Simulation summary

Within PBEsol ΔSCF on r2SCAN geometries, P on Ge's site next to interstitial O in zinc-blende SiGe (space group F-43m) (an ordered alloy, charge +1, atom: Si with 1 O at 1.60 Å, 1 P at 2.32 Å and 2 Ge at 2.39 Å, 1.6 Å from the defect) (remark: such values missed their lab check; one k-point can split like atoms by about 0.3 eV; the frozen core may make Si's shifts 10 to 20% too large) is found to have a Si 2p core-level binding energy shift from the defect-free crystal of 1.05 eV.
Within harmonic transition-state theory on RPBE//rev-vdW-DF2, RuCl(CO)2* dissociation into RuCl(CO)* and CO* on Ru(0001) is found to have a log10 k_fwd (s⁻¹) at 200 °C of 11.4, a log10 k_fwd (s⁻¹) at 300 °C of 11.7, a log10 k_fwd (s⁻¹) at 400 °C of 11.9 and a common logarithm of the rate constant of the back reaction in s⁻¹ per site, at 300 °C and unit coverages of 6.3.
Cu diffusion by exchange with a vacancy in tungsten carbide (space group P-6m2) (W sublattice, paired with V_W, rich limits at the elemental references or the onset of spontaneous vacancy formation, other compounds not considered) was studied in r2SCAN (remark: this method missed its lab check; diffusion in real samples may be far faster), where its Q with thermal equilibrium vacancies (W-rich limit) equals 9.11 eV and its Q with thermal equilibrium vacancies (C-rich limit) equals 8.65 eV.
Within HISS, a peroxide defect formed by hole self-trapping (charge state +2) in amorphous In-Ga-Zn-O (In:Ga:Zn = 2:1:3) (in a few-Å radius around an O site at the VB edge, original nearest neighbors Zn 1.93 Å, In 2.04 Å, In 2.07 Å) (remark: a learned potential made the glass; not checked against measurements, and a related check on crystals missed; one site in one model) is found to have an Ec − ε(+2/0) of 1.97 eV and an ε(+2/0) − Ev of 1.23 eV.
Within r2SCAN, Mo_Ru at the Σ5 (310)[001] STGB of CsCl-type RuAl (1 solute atom per 0.84 nm²) (remark: not checked against measurements) is found to have a Rice-Wang embrittlement energy per solute atom, signed negative for embrittlers and positive for cohesion enhancers, solute at its lowest-energy site on either fracture surface of -0.26 eV, a change in ideal work of separation per area, solute in its most stable free-surface site on either side of -0.05 J/m² and a free surface segregation energy E_seg (bulk RuAl substitutional reference, solute in its lowest-energy site on either fracture surface, exothermic negative) of -1.43 eV.
An ordered monolayer of the carboxylic acid C3H6O2 (R-COOH → RCOO* + ½ H2, R = ethyl) on bare Mo(110) (4.77 molecules per nm², 1 per cell) was studied in r2SCAN+rVV10 on rev-vdW-DF2 geometries (remark: this kind of calculation missed its lab check; such changes were mostly too negative; a carboxylate has bent over, and binds through its carbon too), where its work function difference (coated minus uncoated) equals -0.96 eV.
The reaction O-H* + MoCl5 → O-MoCl4* + HCl at a full inhibitor layer of methanesulfonic acid (bound by MeSO3H + OH* → CH3SO3* + H2O; 3.6 per nm²), less one molecule per cell, on amorphous Al2O3 with 7.2 OH per nm² (1.11 nm² cell) was studied in r2SCAN+rVV10 (remark: one patch of a glass that a learned potential made; the slab has a lower form), where its q_Bader of the reacting O atom at the transition state equals -1.22 e, its q_Bader of the reacting H atom at the transition state equals 0.51 e, its q_Bader of the reacting Mo atom at the transition state equals 2.21 e and its q_Bader of the reacting Cl atom at the transition state equals -0.52 e.
self-trapped holes (a peroxide at charge +2) in amorphous In-Ga-Zn oxide (In:Ga:Zn = 1:4:1) (on atoms within a few Å of an O site at the top of the valence band, originally bonded to Ga at 1.82 Å, Ga at 1.91 Å, In at 2.10 Å) was studied in DD-PBE0 (remark: a learned potential made the glass; not checked against measurements, and a related check on crystals missed; a single hole may be bound too weakly; one site in one model; includes a lasting rearrangement of the glass), where its Ec − ε(+2/+1) equals 1.90 eV and its ε(+2/+1) − Ev equals 2.26 eV.
the gas-phase dissociation BF3(NCMe) → BF2(NCMe) + F (NCMe: acetonitrile) was studied in B2GP-PLYP-D3(BJ)//ωB97X-D3(BJ) (remark: not checked against measurements), where its ΔE_diss(0 K) equals 5.90 eV.
Within a mean-field microkinetic model on rev-vdW-DF2 (worse than guessing on published processes), thermal ALD of Rh on the Rh(111) surface from alternating pulses of [RhCl(CO)2]2 and H2O2 (doses: 10 Pa for 2 s then 100 Pa for 10 s, with 5 s purges) (remark: this model missed its lab check; the model has no sink for the precursor's carbon, so any that stays limits growth; no sign that the precursor is stable; rests on which adsorbates are assumed to crowd each other; the film may be impure) is found to have an upper edge of the ALD window within the scanned range of 50 to 400 °C of 275 °C.
gaseous SiMe2(OMe)⁻ (singlet, anion of: methoxodimethylsilicon) was studied in ωB97X-D3(BJ), where its Hirshfeld partial charge on silicon equals -0.11 e, its least positive Hirshfeld (stockholder) charge on one coordinated methyl group equals -0.27 e, its most positive Hirshfeld partial charge among the CH3 ligands equals -0.26 e and its methoxy group Hirshfeld charge q(OMe) equals -0.35 e.
a free-standing (001) slab of polar orthorhombic (Pca21) HfO2 with 6 cation layers ([001] polar axis, 1×2 in-plane supercell, 1 extra O²⁻ on the positive surface and 1 missing from the negative surface per 52 Å²) was studied in r2SCAN on r2SCAN+rVV10 geometries (remark: not checked against measurements), where its E_surf (mean of both faces) equals 2.06 J/m², its total energy relative to the bulk m-phase (P21/c) equals 621.6 meV per cation, its relative energy of the parent bulk polymorph, referenced to bulk monoclinic P21/c equals 61.7 meV per cation and its vacuum level (VL) offset of the +P face with respect to the −P face equals -0.52 eV.